Simulation summary

gallium(III) nitride (space group P63/mmc, hexagonal) | GGA-PBEsol | ΔE relative to the WZ phase: 481.7 meV per atom
6H-ZnSe (space group P63mc), started as P63mc | GGA-PBE | ΔE relative to the WZ phase: -2.22 meV per atom
CdSe (space group P63/mmc) | r²SCAN | ΔE relative to the WZ phase: 138.9 meV per atom
BN (space group F-43m) | MS2 | ΔE relative to the WZ phase: -19.17 meV per atom
zinc-blende ZnO | GGA-PBE | ΔE relative to the WZ phase: 7.01 meV per atom
rock-salt CdS (space group Fm-3m) | WC (remark: doubtful: it includes the strain energy of another functional's geometry) | ΔE relative to the WZ phase: 77.19 meV per atom
zinc-blende BeSe (space group F-43m) | GGA-PBE | ΔE relative to the WZ phase: -6.05 meV per atom
indium(III) antimonide (space group Cmcm, orthorhombic) | PET-MAD-S 1.6 (machine-learned potential) | ΔE relative to the WZ phase: 183.2 meV per atom
B1 aluminium nitride | r²SCAN | ΔE relative to the WZ phase: 168.2 meV per atom
zinc-blende gallium(III) antimonide (space group F-43m, cubic) | DFT-LDA | ΔE relative to the WZ phase: -11.69 meV per atom
indium(III) nitride (space group P63/mmc, hexagonal) | GGA-PBE | ΔE relative to the WZ phase: 380.1 meV per atom
rock-salt indium(III) arsenide | GFN1-xTB (tight binding) | ΔE relative to the WZ phase: -372.4 meV per atom
3C-carborundum | Tersoff (force field) | ΔE relative to the WZ phase: 0.00 meV per atom
4H-zinc(II) sulfide (space group P63mc, hexagonal), initially P63mc, polymorph 2 | GGA-PBE | ΔE relative to the WZ phase: -1.50 meV per atom
BP (space group Fm-3m) | GGA-PBE (remark: doubtful: it includes the strain energy of another functional's geometry) | ΔE relative to the WZ phase: 1054 meV per atom
magnesia (space group P42/mnm, tetragonal) | GGA-PBE (remark: doubtful: it includes the strain energy of another functional's geometry) | ΔE relative to the WZ phase: 19.84 meV per atom